DFT results

Formula & Space group & System & Theory & Calculated band-gap energy [eV] & experimental value \\
\hline
BiGaO3 & I4/mcm & on the lattice of BiAlO3 & HSE06 & 2.43 & - \\
CaH$_{12}$O$_{6}$Br$_{2}$ & P321 & - & HSE06 & 5.58 & - \\
Ta$_{4}$RuS$_{8}$ & P-3m1 & - & LDA (VWN) & 0.00 & - \\
Sr$_{3}$Zr$_{2}$TiO$_{9}$ & Cmmm & - & PBE0 & 4.88 & - \\
cubic dimagnesium germanide & - & on the lattice of Mg2Si & r2SCAN & 0.43 & unstrained Mg2Ge (antifluorite, Fm-3m): band gap 0.54 eV (298 K, indirect) \\
AlB$_{2}$P$_{3}$ & P3m1 & - & PBE & 0.22 & - \\
Pb$_{4}$SnTe$_{5}$ & I4/mmm & - & HSE06 & 0.73 & Pb0.8Sn0.2Te (alloy, Fm-3m): band gap 0.21 eV (300 K, p-type, electrolyte contact, near-surface region, capacitance-voltage extrapolation) \\
CdIn$_{2}$Se$_{2}$Te$_{2}$ & Aem2 & - & HSE06@PBE & 1.24 & - \\
ScInN$_{2}$ & C2/m & - & HSEsol & 2.69 & - \\
monoclinic caesium dihydrogen phosphate & P2$_{1}$/m & -4.5% uniaxial strain along [001], other dimensions held & HSE06 & 7.31 & - \\
tungsten(IV) oxide (WO$_{2}$) & P2$_{1}$/c & - & LAK & 0.00 & - \\
KNaH$_{2}$Se$_{2}$ & Pm & - & PBEsol & 2.17 & - \\